Calculated properties

| formula | symmetry | case | method | remark | result |
|---|---|---|---|---|---|
| CaAl2Te4 | I422 | +1% biaxial strain in the (110) plane | PBEsol | - | ΔE vs. the undeformed cell 1.233 meV atom⁻¹; mean in-plane stress (negative in compression) 0.714 GPa |
| stannite-type Cu2HgSnSe4 | - | +1.2% biaxial strain in the (001) plane | PBEsol | - | ΔE vs. the undeformed cell 1.193 meV atom⁻¹; mean in-plane stress (negative in compression) 0.683 GPa |
| Cu2HgPbSe2Te2 | C2 | -3% uniaxial strain along [001], other dimensions held | PET-MAD-S 1.6 (machine-learned potential) | - | ΔE vs. the undeformed cell 4.815 meV atom⁻¹; uniaxial stress σ (positive in tension) -1.851 GPa |
| K4OBr2 | I4/mmm | +3% uniaxial strain along [110], other dimensions held | r2SCAN | - | ΔE vs. the undeformed cell 2.228 meV atom⁻¹; uniaxial stress σ (positive in tension) 0.832 GPa |
| kesterite-type Cu2ZnGeTe4 | - | +1% uniaxial strain along [001] | r2SCAN | - | ΔE vs. the undeformed cell 0.396 meV atom⁻¹; uniaxial stress σ (positive in tension) 0.470 GPa |
| stannite Cu2CdSnS4 | I-42m | +1% uniaxial strain along [110], other dimensions held | r2SCAN | - | ΔE vs. the undeformed cell 0.643 meV atom⁻¹; uniaxial stress σ (positive in tension) 1.156 GPa |
| SrFe2Se4 | I4/m | +0.8% biaxial strain in the (001) plane | SevenNet-0 (machine-learned potential) | - | ΔE vs. the undeformed cell 0.468 meV atom⁻¹; mean in-plane stress (negative in compression) 0.385 GPa |
| Ti6C3N2 | C2/m | -3% biaxial strain in the (010) plane | SevenNet-l3i5 (machine-learned potential) | - | ΔE vs. the undeformed cell 28.53 meV atom⁻¹; mean in-plane stress (negative in compression) -14.43 GPa |
| C4N5Se3 | P-1 | -1% biaxial strain in the (001) plane | rVV10 | - | ΔE vs. the undeformed cell 0.521 meV atom⁻¹; mean in-plane stress (negative in compression) -0.638 GPa |
| BaCu2O2 | I41/amd | -1.5% biaxial strain in the (110) plane | PET-OMAD-S (machine-learned potential) | - | ΔE vs. the undeformed cell 2.600 meV atom⁻¹; mean in-plane stress (negative in compression) -1.725 GPa |
| brownmillerite Sr2In2O5 | Ima2 | -0.8% biaxial strain in the (100) plane | r2SCAN | - | ΔE vs. the undeformed cell 1.121 meV atom⁻¹; mean in-plane stress (negative in compression) -1.327 GPa |
| C7H9NO2Se | P1 | +1.2% uniaxial strain along [001] | rVV10 | doubtful: the cell isn't fully relaxed | ΔE vs. the undeformed cell 0.155 meV atom⁻¹; uniaxial stress σ (positive in tension) 0.471 GPa |
| Zr6CrSb2 | P-62m | -0.5% uniaxial strain along [1-100] | PET-OMat-S (machine-learned potential) | - | ΔE vs. the undeformed cell 0.130 meV atom⁻¹; uniaxial stress σ (positive in tension) -0.467 GPa |
| AlB4N5 | I-4m2 | -1.5% biaxial strain in the (100) plane, other dimensions held | PET-MAD-S 1.6+D3(BJ) (machine-learned potential) | - | ΔE vs. the undeformed cell 8.553 meV atom⁻¹; mean in-plane stress (negative in compression) -14.18 GPa |
| LiBa4Bi3O12 | Im-3m | +2% uniaxial strain along [111] | r2SCAN | - | ΔE vs. the undeformed cell 2.529 meV atom⁻¹; uniaxial stress σ (positive in tension) 2.837 GPa |
| Ba6Se4S | C2/m | -2% biaxial strain in the (100) plane | r2SCAN | - | ΔE vs. the undeformed cell 6.037 meV atom⁻¹; mean in-plane stress (negative in compression) -1.185 GPa |
| MgCdGe | F-43m | +0.75% uniaxial strain along [111] | MS0 | - | ΔE vs. the undeformed cell 0.145 meV atom⁻¹; uniaxial stress σ (positive in tension) 0.432 GPa |
| FePd2Se2 | Ibam | -2.4% uniaxial strain along [010], other dimensions held | r2SCAN | doubtful | ΔE vs. the undeformed cell 3.838 meV atom⁻¹; uniaxial stress σ (positive in tension) -3.188 GPa |
| SiS | Cmc21 | +2.25% uniaxial strain along [100], other dimensions held | HSE06+D3(BJ) | - | ΔE vs. the undeformed cell 6.142 meV atom⁻¹; uniaxial stress σ (positive in tension) 4.005 GPa |
| ZrTiSnS6 | R3 | +2% biaxial strain in the (0001) plane | rev-vdW-DF2 | - | ΔE vs. the undeformed cell 7.151 meV atom⁻¹; mean in-plane stress (negative in compression) 2.684 GPa |
| WCo5 | Cmmm | -1.2% biaxial strain in the (001) plane | EAM (force field) | doubtful: it relaxed to a cell whose proportions differ from the given one's by over 8% | ΔE vs. the undeformed cell 1.921 meV atom⁻¹; mean in-plane stress (negative in compression) -2.296 GPa |
| Ba3Mg2Cu2Bi4 | P-3m1 | +2% biaxial strain in the (0001) plane | SevenNet-l3i5+D3(BJ) (machine-learned potential) | - | ΔE vs. the undeformed cell 5.668 meV atom⁻¹; mean in-plane stress (negative in compression) 1.414 GPa |
| D019 WCo3 | P63/mmc | +2.4% biaxial strain in the (0001) plane, other dimensions held | r2SCAN | doubtful | ΔE vs. the undeformed cell 26.64 meV atom⁻¹; mean in-plane stress (negative in compression) 14.86 GPa |
| LiAgAl2Sn2Se8 | Imm2 | +1% uniaxial strain along [001] | PBEsol | - | ΔE vs. the undeformed cell 0.242 meV atom⁻¹; uniaxial stress σ (positive in tension) 0.351 GPa |